Formula  Symmetry  Case  Theory  Remark  ΔE_sub [eV]
Heusler TiRu₂Al  -  Pt_Ru defect, substituted fraction x = 1/16  PBEsol  -  -1.49
NbVN₂  Pmm2, orthorhombic  Ta_V defect, substituted fraction x = 1/8  PET-OMat-S (machine-learned potential)  -  -0.21
TiSnS₄  Imma, orthorhombic  Sb_Sn defect, substituted fraction x = 1/6  r2SCAN  -  0.70
KMgP  P4/nmm  Ba substituting for K, 1 in 8  PBEsol  -  0.27
alpha-Sn  -  B_Sn defect, substituted fraction x = 1/32  LAK  doubtful: it includes the strain energy of another functional's geometry  1.91
Li₂MgBi  P4/mmm, tetragonal  Pb_Bi defect, substituted fraction x = 1/8  PET-OMat-S (machine-learned potential)  -  0.48
CsCaH₃  R3̄m, rhombohedral  Na_Ca defect, (111) biaxial strain ε∥ = -1% (ordered-cell indexing), 1 of 7 sublattice sites  r2SCAN  -  3.90
ordered Ga₀.₆₂₅Al₀.₃₇₅N  P3m1, trigonal  Si_Ga defect (site 2 of 5), substituted fraction x = 1/15  PET-OMat-S (machine-learned potential)  -  -0.96
ordered Al₀.₇₅Ga₀.₂₅As  P4̄3m, cubic  In_Ga defect, substituted fraction x = 1/4  RPBE  doubtful: it includes the strain energy of another functional's geometry  0.31
SrSi₂  P4₁32, cubic  As_Si defect, substituted fraction x = 1/16  r2SCAN  -  -0.21
BaAl₄  I4/mmm, tetragonal  Zn_Al defect (5-fold site), substituted fraction x = 1/20  WC  doubtful: it includes the strain energy of another functional's geometry  -0.15
B2 NiAl  Pm-3m  In substituting for Al, 1 in 16  PET-OMAD-S (machine-learned potential)  -  1.43
Ca₂NH  P3̄m1, trigonal  C_N defect, substituted fraction x = 1/9  SevenNet-l3i5 (machine-learned potential)  -  3.40
HgZn₂Sn₃P₆  P4̄m2, tetragonal  In_Sn defect (site 2 of 2), substituted fraction x = 1/6  PBE  -  0.35
GeSi5N8  R-3m  S substituting for N (next to 4 Si), 1 in 16  PBE  doubtful: it includes the strain energy of another functional's geometry  3.97
ordered Al₀.₂₅Ga₀.₇₅Sb  P4̄3m, cubic  Ge_Ga defect, substituted fraction x = 1/12  r2SCAN  doubtful  1.32
ordered Al₀.₇₅In₀.₂₅  I4/mmm, tetragonal  Pb_Al defect (site 2 of 2), substituted fraction x = 1/24  r2SCAN  -  0.94
CdHgSTe  R3m, rhombohedral  Bi_Te defect, substituted fraction x = 1/7  r2SCAN  doubtful: it includes the strain energy of another functional's geometry  1.85
NbMoN₂  P6̄m2, hexagonal  Ti_Mo defect, substituted fraction x = 1/9  r2SCAN+rVV10  -  -4.44
cubic CsLiMoO₄  -  Co_Li defect, substituted fraction x = 1/4  PBEsol  -  4.40
PtCuAl₄  I422, tetragonal  Ga_Al defect, substituted fraction x = 1/16  PBE  -  0.26
rock salt HfN  Fm3̄m, cubic  H_N defect, substituted fraction x = 1/16  PET-OMat-S (machine-learned potential)  -  3.12
ordered W₀.₅Mo₀.₅S₂  P6̄m2, hexagonal  substitutional vanadium on the tungsten site, substituted fraction x = 1/4  PET-MAD-S 1.6+D3(BJ) (machine-learned potential)  -  -0.40
KCoO₂  Cmme, orthorhombic  Mn_Co defect, substituted fraction x = 1/8  LDA  -  -1.57